GFN1-xTB (tight binding) predicts that B3 In1 N4 (P-43m) (+1% (111) biaxial strain) has a theoretical VBM–CBM gap of 3.6 eV.

r2SCAN predicts that rubidium calcium magnesium arsenide (Rb2CaMgAs2) (P-4m2) (in the unit cell of K2CaMgAs2) has a theoretical VBM–CBM gap of 1.8 eV.